Relaxed structures from a DFT study of interstitial H in amorphous In-Ga-Zn oxide (In:Ga:Zn = 1:3:2)

They can include metastable forms and reference structures, such as a clean host or a free molecule. Learned potentials proposed many of the starting structures, and made any amorphous part.

A periodic cell (Ga36HIn12O96Zn24, charge +1), relaxed in HSE06:
169
Lattice="12.8171 0 0 0 12.8171 0 0 0 12.8171" pbc="T T T"
Ga 3.289 10.255 0.113
O 12.507 10.746 0.443
O 2.897 12.033 0.366
O 4.926 9.451 0.493
Ga 0.032 5.111 0.646
O 11.68 6.517 0.648
Ga 2.905 5.098 0.77
O 6.333 7.059 0.769
Ga 9.738 0.575 0.909
O 12.585 3.259 0.938
Zn 4.465 7.598 0.908
O 6.025 12.217 0.969
In 0.325 8.865 1.121
Ga 4.337 2.713 1.228
Ga 9.362 9.022 1.198
O 2.365 9.514 1.549
Zn 6.237 10.324 1.563
O 8.3 1.33 1.664
Zn 7.767 3.34 1.666
O 9.004 7.257 1.668
Ga 12.515 12.146 1.694
O 4.309 4.5 1.773
O 1.426 5.388 1.774
O 11.044 9.071 1.983
O 8.125 10.08 2.021
Zn 2.662 0.095 2.068
Ga 6.648 0.701 2.068
O 6.028 2.474 2.292
Ga 7.302 7.007 2.321
O 10.779 12.634 2.251
O 0.744 0.656 2.529
O 3.453 1.752 2.525
Ga 0.095 2.382 2.55
In 10.939 6.913 2.572
O 3.815 6.966 2.576
O 0.455 7.759 2.851
O 8.861 4.266 2.98
O 11.692 5.052 2.994
O 6.534 5.479 3.057
O 4.958 10.458 3.078
O 11.173 2.235 3.237
Ga 3.145 10.156 3.164
O 0.021 11.025 3.258
Ga 4.637 5.477 3.424
Ga 2.22 7.43 3.365
Ga 10.502 3.88 3.653
Zn 0.676 5.138 3.692
O 2.668 11.84 3.709
O 6.07 0.386 3.787
O 7.246 8.162 3.774
O 0.943 3.225 3.92
Ga 8.21 9.726 3.878
Ga 10.838 0.56 3.982
In 11.472 9.636 4.009
Ga 5.673 2.195 4.258
Ga 7.636 4.703 4.315
In 2.777 2.489 4.375
O 10.487 7.75 4.362
O 2.626 8.92 4.368
Ga 5.534 11.544 4.42
O 4.457 3.711 4.492
O 2.261 5.943 4.469
Ga 0.94 12.126 4.518
O 9.692 10.493 4.695
O 7.182 10.902 4.823
O 7.207 3.005 4.946
O 9.383 0.687 5.066
O 4.93 6.267 5.127
O 12.178 0.173 5.157
O 1.876 0.951 5.39
Zn 6.503 7.374 5.383
O 10.209 3.967 5.459
O 7.762 5.837 5.694
O 4.696 1.418 5.845
O 12.811 5.757 5.768
Zn 11.575 7.296 5.828
O 12.437 9.089 5.816
Zn 1.625 9.298 5.962
O 4.722 11.266 6.027
In 8.591 11.856 6.032
In 8.868 2.402 6.115
Ga 1.764 6.064 6.235
O 1.381 11.227 6.193
In 3.155 12.487 6.412
Zn 0.18 1.388 6.463
In 4.652 4.862 6.533
O 2.588 4.508 6.889
In 11.681 4.494 6.934
O 2.151 7.675 7.019
O 6.508 8.377 7.024
Zn 8.922 5.572 7.113
O 7.626 1.011 7.171
Ga 5.858 1.759 7.217
Zn 5.698 10.097 7.202
Zn 12.013 10.255 7.252
O 10.671 6.48 7.444
O 11.534 2.435 7.464
O 5.854 3.584 7.546
O 7.519 10.942 7.603
O 10.356 11.197 7.727
O 9.043 3.593 7.826
O 1.481 1.808 7.969
O 4.612 6.348 8.226
Ga 1.759 3.601 8.317
Ga 3.33 7.791 8.427
H 12.191 1.063 8.5
O 0.241 4.625 8.495
Ga 8.889 10.249 8.543
O 3.08 12.354 8.49
In 6.48 7.221 8.65
O 4.045 9.519 8.555
O 12.295 8.995 8.734
O 12.43 0.163 8.802
O 7.932 5.776 8.826
O 5.652 1.134 8.912
Ga 10.297 2.7 8.867
Ga 10.986 7.738 8.855
Zn 7.063 4.012 8.98
Ga 1.471 0.291 9.168
O 9.272 8.588 9.155
In 7.686 0.709 9.374
O 9.844 1.014 9.366
Ga 10.721 12.193 9.358
Zn 4.082 0.761 9.8
O 2.831 3.784 9.801
Ga 3.36 10.789 9.823
O 2.635 6.88 9.863
O 8.88 11.538 9.9
Zn 3.985 5.377 9.998
Zn 9.458 5.57 10.034
O 7.686 2.674 10.237
O 11.213 6.556 10.227
O 1.541 11.347 10.241
O 10.431 3.878 10.297
Zn 12.401 4.779 10.322
Zn 0.278 9.79 10.356
O 6.359 7.677 10.623
O 11.539 11.07 10.56
O 2.327 1.118 10.683
O 5.69 4.757 10.716
O 4.572 11.95 10.82
O 0.2 2.857 10.99
Zn 8.325 8.446 10.986
Ga 2.045 2.919 11.231
O 3.449 9.543 11.23
O 7.149 0.177 11.373
Zn 5.449 9.189 11.415
Zn 6.218 3.02 11.532
O 8.807 6.611 11.546
Ga 1.776 7.036 11.461
Zn 9.073 3.052 11.613
Ga 8.12 11.483 11.607
O 0.783 5.444 11.758
O 7.293 9.914 11.752
O 0.701 8.489 11.854
Zn 1.486 12.492 11.933
In 6.888 5.926 11.986
Zn 10.682 7.152 12.016
Ga 5.45 0.02 12.157
Ga 10.989 10.733 12.228
O 10.031 9.099 12.269
Ga 12.13 2.075 12.371
O 5.083 1.819 12.516
O 3.245 6.571 12.54
O 10.304 1.891 12.555
O 7.65 3.981 12.673
O 9.568 11.83 12.717
O 12.736 0.41 12.797
O 2.852 3.382 12.798

A periodic cell (Ga36HIn12O96Zn24, charge +1), relaxed in r2SCAN:
169
Lattice="12.8171 0 0 0 12.8171 0 0 0 12.8171" pbc="T T T"
O 12.76 0.435 0.006
Ga 3.279 10.243 0.132
O 12.525 10.746 0.448
O 2.923 12.039 0.38
O 4.924 9.455 0.529
Ga 0.005 5.125 0.632
Ga 2.897 5.061 0.73
O 11.723 6.599 0.672
O 6.328 7.065 0.748
Ga 9.732 0.577 0.901
O 12.498 3.261 0.892
Zn 4.459 7.589 0.879
O 6.023 12.214 0.978
Ga 4.345 2.711 1.211
In 0.314 8.834 1.153
Ga 9.385 9.083 1.199
Zn 7.749 3.369 1.641
O 2.36 9.523 1.589
Zn 6.249 10.325 1.575
O 8.321 1.359 1.682
O 4.34 4.512 1.717
O 8.995 7.309 1.659
Ga 12.536 12.142 1.701
O 1.418 5.222 1.771
O 11.065 9.082 2.027
O 8.134 10.13 2.032
Zn 2.69 0.111 2.067
Ga 6.673 0.695 2.063
O 6.035 2.473 2.284
Ga 7.288 7.038 2.306
O 10.816 12.705 2.252
Ga 0.084 2.368 2.438
O 3.407 1.804 2.522
O 0.761 0.677 2.555
In 10.883 6.93 2.596
O 3.862 6.973 2.574
O 8.874 4.304 2.923
O 11.694 5.051 2.941
O 0.532 7.672 2.881
O 6.563 5.486 3.051
O 4.986 10.488 3.104
Ga 3.166 10.2 3.186
O 0.059 11.036 3.258
O 11.295 2.272 3.402
Ga 4.67 5.469 3.401
Ga 2.317 7.466 3.417
Ga 10.491 3.902 3.636
Zn 0.632 5.357 3.633
O 2.692 11.888 3.726
O 6.133 0.395 3.807
O 7.237 8.189 3.767
O 0.98 3.243 3.915
Ga 8.205 9.76 3.889
Ga 10.835 0.542 4.014
In 11.477 9.686 4.07
Ga 5.773 2.226 4.247
Ga 7.696 4.745 4.323
O 10.512 7.767 4.41
O 2.686 8.957 4.414
In 2.923 2.408 4.486
O 4.522 3.742 4.463
O 2.284 5.92 4.461
Ga 5.566 11.564 4.46
Ga 0.945 12.173 4.529
H 0.439 2.883 4.635
O 9.691 10.575 4.639
O 7.279 3.038 4.945
O 7.18 10.866 4.93
O 9.359 0.709 5.052
O 4.907 6.305 5.112
O 12.137 0.086 5.211
O 1.826 0.972 5.419
O 10.114 4.12 5.418
Zn 6.466 7.424 5.375
O 12.799 5.769 5.73
O 7.712 5.882 5.716
O 4.691 1.468 5.809
Zn 11.617 7.384 5.896
O 12.423 9.178 5.9
Zn 1.605 9.263 5.971
O 4.725 11.308 6.057
In 8.623 11.864 6.106
In 8.947 2.426 6.151
Ga 1.764 6.001 6.23
O 1.389 11.202 6.175
In 3.118 12.481 6.432
In 4.672 4.875 6.519
O 2.572 4.405 6.836
Zn 12.659 1.057 6.858
In 11.614 4.548 6.919
O 2.129 7.626 7.009
O 6.517 8.419 7.02
Zn 8.905 5.666 7.117
O 7.636 1.037 7.168
Ga 5.856 1.757 7.223
Zn 5.692 10.135 7.236
O 11.334 2.466 7.302
Zn 12.274 10.565 7.318
O 10.668 6.536 7.452
O 5.85 3.58 7.558
O 10.223 11.189 7.641
O 7.421 11.036 7.733
O 9.021 3.656 7.858
O 1.351 1.72 8.035
O 4.6 6.332 8.213
Ga 1.712 3.508 8.282
O 12.529 12.428 8.334
Ga 3.308 7.763 8.423
O 0.209 4.576 8.459
O 3.049 12.282 8.504
O 4.033 9.482 8.559
Ga 8.835 10.264 8.574
In 6.463 7.249 8.651
O 12.286 9.091 8.733
O 7.929 5.808 8.85
O 5.618 1.071 8.892
Ga 10.305 2.699 8.863
Zn 7.155 3.989 8.915
Ga 10.99 7.822 8.854
Ga 1.368 0.129 9.133
O 9.247 8.598 9.179
Ga 10.811 12.192 9.222
In 7.69 0.619 9.349
O 9.907 0.995 9.335
Zn 4.034 0.72 9.778
O 2.811 3.736 9.752
Ga 3.366 10.741 9.845
O 2.61 6.833 9.851
O 8.92 11.537 9.941
Zn 3.966 5.325 9.966
Zn 9.477 5.598 10.032
O 7.675 2.625 10.198
O 11.234 6.593 10.208
O 10.437 3.888 10.295
Zn 12.4 4.783 10.297
O 1.558 11.29 10.314
Zn 0.259 9.796 10.371
O 6.359 7.679 10.64
O 11.591 11.184 10.567
O 2.283 1.051 10.657
O 5.653 4.74 10.718
O 4.576 11.914 10.819
O 0.185 2.848 10.945
Zn 8.332 8.442 11.013
Ga 2.04 2.854 11.188
O 3.456 9.491 11.26
O 7.152 0.166 11.384
Ga 1.756 7.044 11.449
Zn 6.191 2.994 11.471
Zn 5.462 9.181 11.455
Zn 9.046 3.031 11.573
O 8.838 6.614 11.569
Ga 8.132 11.472 11.627
O 0.755 5.445 11.747
O 7.306 9.896 11.813
O 0.683 8.492 11.86
In 6.889 5.912 11.962
Zn 10.727 7.187 12.003
Zn 1.494 12.483 11.952
Ga 5.445 0.002 12.153
Ga 11.014 10.774 12.207
Ga 12.098 2.056 12.301
O 10.072 9.124 12.269
O 5.084 1.806 12.508
O 10.279 1.865 12.505
O 7.637 3.958 12.637
O 3.199 6.582 12.56
O 2.841 3.346 12.759
O 9.566 11.804 12.772

A periodic cell (Ga36HIn12O96Zn24, charge +1), relaxed in HSE06:
169
Lattice="12.8171 0 0 0 12.8171 0 0 0 12.8171" pbc="T T T"
O 12.753 0.432 0.003
Ga 3.298 10.249 0.134
O 2.909 12.03 0.373
O 4.932 9.446 0.528
O 12.502 10.757 0.461
Ga 0.004 5.107 0.627
Ga 2.894 5.055 0.738
O 11.662 6.514 0.664
O 6.333 7.054 0.758
Ga 9.724 0.58 0.896
O 12.491 3.251 0.903
Zn 4.465 7.581 0.897
O 6.023 12.229 0.963
Ga 4.349 2.711 1.204
In 0.338 8.877 1.161
Ga 9.395 9.065 1.21
Zn 7.758 3.368 1.64
O 2.376 9.534 1.587
Zn 6.246 10.344 1.569
O 8.31 1.355 1.669
O 4.332 4.501 1.723
O 9 7.305 1.682
Ga 12.516 12.152 1.707
O 1.411 5.19 1.771
O 11.08 9.064 2.021
O 8.136 10.112 2.022
Zn 2.672 0.097 2.058
Ga 6.661 0.708 2.054
O 6.037 2.481 2.287
Ga 7.293 7.034 2.314
O 10.804 12.727 2.257
Ga 0.08 2.368 2.445
O 0.751 0.678 2.543
O 3.415 1.782 2.495
In 10.905 6.919 2.581
O 3.865 6.952 2.588
O 0.555 7.665 2.829
O 8.881 4.287 2.936
O 11.699 5.053 2.985
O 6.571 5.481 3.052
O 4.983 10.505 3.101
Ga 3.173 10.193 3.188
O 0.022 11.048 3.27
O 11.3 2.281 3.411
Ga 4.681 5.449 3.403
Ga 2.317 7.457 3.411
Zn 0.652 5.322 3.637
Ga 10.495 3.906 3.656
O 2.667 11.87 3.709
O 6.12 0.405 3.788
O 7.222 8.193 3.764
O 1.003 3.211 3.918
Ga 8.189 9.758 3.876
Ga 10.845 0.56 4.021
In 11.466 9.672 4.066
Ga 5.785 2.228 4.255
Ga 7.701 4.738 4.321
In 2.946 2.356 4.449
O 10.542 7.754 4.387
O 2.678 8.95 4.402
O 4.506 3.717 4.46
O 2.266 5.938 4.48
Ga 5.567 11.58 4.453
Ga 0.943 12.163 4.537
H 0.473 2.847 4.638
O 9.683 10.537 4.644
O 7.191 10.902 4.889
O 7.286 3.039 4.952
O 9.383 0.701 5.082
O 4.925 6.256 5.117
O 12.159 0.124 5.207
O 1.872 0.947 5.412
O 10.124 4.093 5.436
Zn 6.47 7.402 5.376
O 7.758 5.897 5.683
O 4.725 1.459 5.805
O 12.797 5.758 5.753
Zn 11.617 7.374 5.89
O 12.417 9.176 5.889
Zn 1.599 9.253 5.963
O 4.726 11.302 6.042
In 8.642 11.842 6.086
In 8.943 2.421 6.158
Ga 1.752 6.009 6.245
O 1.388 11.194 6.175
In 3.115 12.448 6.435
In 4.641 4.86 6.531
Zn 12.637 1.061 6.884
O 2.565 4.431 6.864
In 11.614 4.547 6.928
O 2.123 7.628 7.023
O 6.473 8.384 7.03
Zn 8.909 5.674 7.111
O 7.645 1.05 7.189
Ga 5.864 1.759 7.225
Zn 5.696 10.12 7.219
O 11.336 2.484 7.327
Zn 12.262 10.55 7.323
O 5.844 3.585 7.546
O 10.673 6.536 7.456
O 10.242 11.199 7.642
O 7.455 10.987 7.665
O 9.022 3.653 7.855
O 1.348 1.73 8.029
O 4.578 6.329 8.222
Ga 1.702 3.513 8.289
Ga 3.296 7.769 8.436
O 12.53 12.44 8.353
O 0.199 4.572 8.465
O 3.046 12.291 8.497
O 4.014 9.489 8.566
Ga 8.853 10.273 8.56
In 6.436 7.226 8.657
O 12.294 9.084 8.734
O 7.921 5.814 8.832
O 5.628 1.091 8.898
Ga 10.3 2.708 8.872
Zn 7.173 3.984 8.885
Ga 10.995 7.824 8.854
Ga 1.371 0.142 9.127
O 9.266 8.616 9.175
Ga 10.811 12.201 9.226
O 9.915 1.005 9.348
In 7.701 0.665 9.359
Zn 4.033 0.721 9.763
O 2.797 3.74 9.757
O 2.611 6.857 9.877
Ga 3.363 10.751 9.85
O 8.899 11.561 9.909
Zn 3.951 5.329 9.975
Zn 9.471 5.614 10.023
O 7.683 2.65 10.202
O 11.224 6.604 10.208
O 10.428 3.901 10.292
Zn 12.396 4.793 10.3
O 1.557 11.296 10.305
Zn 0.256 9.802 10.374
O 2.271 1.061 10.646
O 6.361 7.685 10.63
O 11.564 11.169 10.568
O 5.641 4.77 10.749
O 4.57 11.936 10.82
O 0.182 2.856 10.969
Zn 8.328 8.449 10.994
Ga 2.033 2.858 11.19
O 3.469 9.513 11.264
O 7.158 0.175 11.371
Zn 5.469 9.19 11.449
Zn 6.2 3.027 11.476
Ga 1.751 7.048 11.471
Zn 9.056 3.055 11.585
O 8.82 6.622 11.558
Ga 8.137 11.484 11.603
O 0.751 5.455 11.752
O 7.308 9.916 11.774
O 0.681 8.496 11.884
Zn 1.495 12.491 11.944
In 6.888 5.926 11.967
Zn 10.709 7.181 12.008
Ga 5.458 0.021 12.139
Ga 11.002 10.771 12.212
Ga 12.095 2.053 12.313
O 10.066 9.124 12.281
O 5.099 1.82 12.506
O 10.279 1.869 12.511
O 7.646 3.979 12.642
O 3.182 6.585 12.589
O 2.846 3.349 12.751
O 9.561 11.815 12.757
